Calculated properties

According to r2SCAN, an In atom (bonded to 5 O; 3.89 Å from the defect) at an O vacancy (charge 0; the missing O was bonded to 1 Ga and 2 Zn; nearest metals Zn at 1.7 Å, Ga at 1.9 Å, Zn at 2.5 Å, Zn at 3.3 Å and Ga at 3.8 Å) in amorphous InGaZnO4 of low density (5.53 g/cm³) (remark: not checked against measurements; a learned potential made the glass; it may ionize in a larger cell; with the core hole its sign may differ) has an initial-state indium 1s core-electron binding energy minus its mean value in the film without defects of 0.07 eV and an initial-state ΔBE(In 1s) vs. the same atom without the defect of 0.17 eV.